Simulation summary

r2SCAN run on CdLaAu₂Zn₂ intermetallic in C2/m, on the lattice of MgLaAu2Zn2 finished: mean nearest-neighbour distance = 2.760 Å, ⟨d⟩ from the Cd site to its 12 NNs = 2.969 Å
r2SCAN run on Ta₄C₃P in R-3m, on the lattice of Zr4C3P finished: mean nearest-neighbour distance = 2.364 Å, mean distance between the Ta site and its first-shell neighbors = 2.334 Å
PBEsol run on Ag₅CoAl₄ intermetallic in P4/mmm, on the lattice of Ir5CoAl4 finished: mean nearest-neighbour distance = 2.559 Å, ⟨d⟩ from the Ag site to its 8 NNs = 2.581 Å
PBEsol run on InSeO₃H in P-1, on the lattice of InSeO3F finished: mean nearest-neighbour distance = 1.743 Å, ⟨d⟩ from the H site to its 2 NNs = 2.092 Å